First-principles data

| formula | space group | method | mean Bader basin volume (Ni) [Å³] | mean Bader basin volume (Ta) [Å³] | mean Bader basin volume (Se) [Å³] | mean Bader basin volume (S) [Å³] |
|---|---|---|---|---|---|---|
| Ta2NiSe4S2 | C2/m | r2SCAN+rVV10 | 12.6 | 12.7 | 25.6 | 22.9 |